formula & space group & method & bulk modulus B [GPa] \\
\hline
MoIr2 & Pnma & r2SCAN & 350 \\